Calculated properties

Within DFT-LDA, cubic Be4Se3O (No. 215) (uniaxial ε_[110] = +2%, ε_⊥ = 0) is found to have a static relative permittivity of 10.

Within DFT (PBEsol), tetragonal LiBSe2 (No. 122) (pressure: 1.5 GPa) is found to have a static relative permittivity of 8.

tetragonal BAl2PAs2 (No. 119) was studied in DFT (PBEsol) (remark: doubtful), where its static relative permittivity equals 12.

Within r2SCAN meta-GGA, monoclinic Al3Ag2CuS6 (No. 5) is found to have a static relative permittivity of 8.

Within DFT (PBEsol), trigonal Ba2SeH2 (No. 164) is found to have a static relative permittivity of 11.

Within DFT (PBEsol), rhombohedral NbKO3 (No. 160) is found to have a static relative permittivity of 44. Experiment gives NbKO3 (Amm2) a static permittivity of 700 (293 K, approximate value).

Within r2SCAN meta-GGA, orthorhombic Al4CO4 (No. 36) (ε_[010] = -2%, uniaxial) is found to have a static relative permittivity of 6.

Within r2SCAN meta-GGA, monoclinic Ag2K3CsAs2 (No. 6) is found to have a static relative permittivity of 11.

Within r2SCAN meta-GGA, BaCaMo2O8 (I-4) is found to have a static relative permittivity of 12.

RbH (R3m) (on the lattice of CsH) was studied in DFT (PBEsol), where its static relative permittivity equals 12.

Within DFT (PBEsol), monoclinic Al2Se3 (No. 9) (biaxial ε_∥ = +1%, (001) plane) is found to have a static relative permittivity of 10.

orthorhombic CsHO (No. 36) (biaxial ε_∥ = -1.5%, (001) plane) was studied in DFT (PBEsol), where its static relative permittivity equals 12.

LuScSi2O7 (C2) was studied in r2SCAN meta-GGA, where its static relative permittivity equals 9.

Within DFT (PBEsol), rhombohedral SnAl2MgO6 (No. 146) (biaxial ε_∥ = +1.5%, (0001) plane) is found to have a static relative permittivity of 12.

Mg2Cd3Te5 (I-4m2) (+2.4% uniaxial strain along [100]) was studied in r2SCAN+D4, where its static relative permittivity equals 9.

tetragonal MgO (No. 136) was studied in DFT-LDA, where its static relative permittivity equals 5. In experiments on MgO (periclase, Fm-3m), the static permittivity is 9.65 (at 1 MHz).

Within r2SCAN+D3(BJ)-ATM, monoclinic GaInAs2O8 (No. 5) is found to have a static relative permittivity of 6.

Within r2SCAN meta-GGA, Li3BrICl (Cc) (+0.75% biaxial strain in the (100) plane) is found to have a static relative permittivity of 5.

Within DFT (PBEsol), orthorhombic AlGa2In3P6 (No. 25) (remark: doubtful) is found to have a static relative permittivity of 13.

Within r2SCAN meta-GGA, trigonal La2Cs2SSe3 (No. 156) (biaxial ε_∥ = +1.5%, (0001) plane) is found to have a static relative permittivity of 12.

Within r2SCAN+D3(BJ), rhombohedral NbCs3Se3Te (No. 160) is found to have a static relative permittivity of 8.

cubic BiSr3Br3 (No. 221) was studied in DFT (PBEsol), where its static relative permittivity equals 12.

hexagonal AgKF2 (No. 194) (biaxial ε_∥ = +1.5%, (11-20) plane) was studied in r2SCAN+D3(BJ), where its static relative permittivity equals 7.

hexagonal ScRbO2 (No. 194) (ε_[1-100] = -2%, uniaxial) was studied in DFT (PBEsol), where its static relative permittivity equals 17.